{"formula": "gas-phase dissociation Hf(SiMe3)(OMe)3 → Hf(OMe)3 + SiMe3", "xc": "ωB97M-V//ωB97X-D3(BJ)", "remark": "not checked against measurements", "BDE at 0 K [eV]": 2.88}
{"formula": "gas-phase dissociation NbEtCl4 → NbCl4 + C2H5", "xc": "PBE0-D3(BJ)//ωB97X-D3(BJ)", "remark": "not checked against measurements", "BDE at 0 K [eV]": 1.50}
{"formula": "the gas-phase dissociation Mo(NtBu)2Cl2 → Mo(NtBu)2Cl + Cl", "xc": "ωB97M-V//ωB97X-D3(BJ)", "remark": "not checked against measurements", "BDE at 0 K [eV]": 4.11}
{"formula": "gas-phase dissociation InF3(py) → InF2(py) + F", "case": "py: pyridine", "xc": "PBE0-D3(BJ)//ωB97X-D3(BJ)", "remark": "not checked against measurements", "BDE at 0 K [eV]": 4.66}
{"formula": "cleavage of the NiCl–Br bond in gas-phase NiClBr", "xc": "r²SCAN-D4//ωB97X-D3(BJ)", "remark": "not checked against measurements", "BDE at 0 K [eV]": 3.76}
{"formula": "cleavage of the SnF(OH)–F bond in gas-phase SnF2(OH)", "xc": "B2GP-PLYP-D3(BJ)//ωB97X-D3(BJ)", "remark": "not checked against measurements", "BDE at 0 K [eV]": 2.59}
{"formula": "the gas-phase dissociation TiCp(OH)2 → TiCp(OH) + OH", "xc": "PBE0-D3(BJ)//ωB97X-D3(BJ)", "remark": "not checked against measurements", "BDE at 0 K [eV]": 4.74}
{"formula": "cleavage of the SnOI–I bond in gas-phase SnOI2", "xc": "CCSD(T)//ωB97X-D3(BJ)", "remark": "not checked against measurements", "BDE at 0 K [eV]": 1.92}
{"formula": "cleavage of the SbH–F bond in gas-phase SbHF", "xc": "B2GP-PLYP-D3(BJ)//ωB97X-D3(BJ)", "remark": "not checked against measurements", "BDE at 0 K [eV]": 4.18}
{"formula": "the gas-phase dissociation GaMe2(acac) → GaMe2 + acac", "case": "acac: acetylacetonato", "xc": "B2GP-PLYP-D3(BJ)//ωB97X-D3(BJ)", "remark": "not checked against measurements", "BDE at 0 K [eV]": 4.86}
{"formula": "gas-phase dissociation Mg(OH)(OiPr) → Mg(OH) + OiPr", "xc": "B2GP-PLYP-D3(BJ)//ωB97X-D3(BJ)", "remark": "not checked against measurements", "BDE at 0 K [eV]": 4.12}
{"formula": "gas-phase dissociation AlH2(NEtMe2) → AlH2 + NEtMe2", "xc": "r²SCAN-D4//ωB97X-D3(BJ)", "remark": "not checked against measurements", "BDE at 0 K [eV]": 1.22}
{"formula": "reaction Si(SiH3)Cl2(g) → SiCl2(g) + SiH3(g)", "xc": "PBE0-D3(BJ)//ωB97X-D3(BJ)", "remark": "not checked against measurements", "BDE at 0 K [eV]": 1.70}
{"formula": "the gas-phase dissociation IrFCl → IrF + Cl", "xc": "ωB97M-V//ωB97X-D3(BJ)", "remark": "not checked against measurements; includes a large, rough spin-orbit shift", "BDE at 0 K [eV]": 4.06}
{"formula": "cleavage of the CCl2CCl–Cl bond in gas-phase C2Cl4", "case": "parent molecule: tetrachloroethylene", "xc": "PBE0-D3(BJ)//ωB97X-D3(BJ)", "remark": "not checked against measurements", "BDE at 0 K [eV]": 3.77}
{"formula": "splitting of CaS(g) into atomic calcium and atomic sulfur", "xc": "CCSD(T)//ωB97X-D3(BJ)", "remark": "not checked against measurements", "BDE at 0 K [eV]": 3.17}
{"formula": "the gas-phase dissociation PtS2 → PtS + S", "xc": "ωB97M-V//ωB97X-D3(BJ)", "remark": "not checked against measurements; spin-contaminated", "BDE at 0 K [eV]": 3.25}
{"formula": "cleavage of the AlF2–I bond in gas-phase AlF2I", "xc": "ωB97M-V//ωB97X-D3(BJ)", "remark": "not checked against measurements", "BDE at 0 K [eV]": 3.46}
{"formula": "cleavage of the BF–I bond in gas-phase BFI", "xc": "r²SCAN-D4//ωB97X-D3(BJ)", "remark": "not checked against measurements", "BDE at 0 K [eV]": 1.74}
{"formula": "reaction SiCl2(NCO)(g) → SiCl2(g) + NCO(g)", "xc": "r²SCAN-D4//ωB97X-D3(BJ)", "remark": "not checked against measurements", "BDE at 0 K [eV]": 3.36}
{"formula": "cleavage of the CoBr–Br bond in gas-phase CoBr2", "xc": "B2GP-PLYP-D3(BJ)//ωB97X-D3(BJ)", "remark": "not checked against measurements; spin-contaminated; an electronic state is unsure", "BDE at 0 K [eV]": 4.04}
{"formula": "reaction Al(SiH3)Cl(g) → AlCl(g) + SiH3(g)", "xc": "ωB97M-V//ωB97X-D3(BJ)", "remark": "not checked against measurements", "BDE at 0 K [eV]": 0.87}
{"formula": "the gas-phase dissociation CFCl2I → CCl2I + F", "xc": "PBE0-D3(BJ)//ωB97X-D3(BJ)", "remark": "not checked against measurements", "BDE at 0 K [eV]": 4.24}
{"formula": "cleavage of the ZnH–I bond in gas-phase ZnHI", "xc": "r²SCAN-D4//ωB97X-D3(BJ)", "remark": "not checked against measurements", "BDE at 0 K [eV]": 3.40}